Formula	Space group	Functional	Result
In2As	P-3m1	r2SCAN+rVV10	resistivity times mean free path along worst axis 20.3 ×10⁻¹⁶ Ω m²
Ga3Ru2Ca	P6/mmm	r²SCAN	resistivity times mean free path along worst axis 38.2 ×10⁻¹⁶ Ω m²
Sr2Rh4IrSn3	P-4m2	r²SCAN	resistivity times mean free path along worst axis 27.3 ×10⁻¹⁶ Ω m²
Mg6Pd2Sn	Immm	r²SCAN	resistivity times mean free path along worst axis 21.9 ×10⁻¹⁶ Ω m²
NiRhSe4	P2/m	r2SCAN+rVV10	resistivity times mean free path along worst axis 33.6 ×10⁻¹⁶ Ω m²
Pd2MgSrSi2	P-3m1	r²SCAN	resistivity times mean free path along worst axis 73.9 ×10⁻¹⁶ Ω m²
D024 Pt3Ti	-	r²SCAN	resistivity times mean free path along worst axis 92.3 ×10⁻¹⁶ Ω m²
Al3Zn5La2	Ibam	r²SCAN	resistivity times mean free path along worst axis 17.6 ×10⁻¹⁶ Ω m²
IrAuIn3	P2	r²SCAN	resistivity times mean free path along worst axis 34.1 ×10⁻¹⁶ Ω m²
AlPdBa2	R3m	r2SCAN+rVV10	resistivity times mean free path along worst axis 50.5 ×10⁻¹⁶ Ω m²; spin polarisation of current -25 %
CuMnLa2As2O2	P-4m2	r²SCAN	resistivity times mean free path along worst axis 270 ×10⁻¹⁶ Ω m²; spin polarisation of current 100 %
Ag2RhSc8	C2/m	r²SCAN	resistivity times mean free path along worst axis 53.9 ×10⁻¹⁶ Ω m²; spin polarisation of current 45 %
arsenic (As)	P-3m1	r2SCAN+rVV10	resistivity times mean free path along worst axis 96.5 ×10⁻¹⁶ Ω m²
In4Rh5Mo	P4/mmm	r²SCAN	resistivity times mean free path along worst axis 13.6 ×10⁻¹⁶ Ω m²
In2ZnCu8	Immm	r²SCAN	resistivity times mean free path along worst axis 10.9 ×10⁻¹⁶ Ω m²
Ni4Zr3Ge4	Immm	r²SCAN	resistivity times mean free path along worst axis 97.1 ×10⁻¹⁶ Ω m²
CuNi4Y	P-6m2	r²SCAN	resistivity times mean free path along worst axis 14.0 ×10⁻¹⁶ Ω m²; spin polarisation of current 26 %
OsZrP	P-62m	r²SCAN	resistivity times mean free path along worst axis 34.0 ×10⁻¹⁶ Ω m²
TiCoGa	P-62m	r²SCAN	resistivity times mean free path along worst axis 33.3 ×10⁻¹⁶ Ω m²; spin polarisation of current 11 %
Ga2Ir2MgSr	P-3m1	r²SCAN	resistivity times mean free path along worst axis 63.8 ×10⁻¹⁶ Ω m²
Mg3Pd2Sn3	Cmcm	r²SCAN	resistivity times mean free path along worst axis 26.5 ×10⁻¹⁶ Ω m²
AgPt2Fe	R-3m	r²SCAN	resistivity times mean free path along worst axis 15.2 ×10⁻¹⁶ Ω m²; spin polarisation of current 19 %
Rh2FeMg	P4/mmm	r²SCAN	resistivity times mean free path along worst axis 16.5 ×10⁻¹⁶ Ω m²; spin polarisation of current 36 %
LaCa4Se5	I4/mmm	r2SCAN+rVV10	resistivity times mean free path along worst axis 392 ×10⁻¹⁶ Ω m²